Q: What does DFT (r2SCAN) give for a sheet of Bi₂Se₃?
A: The electron affinity is 5.03 eV.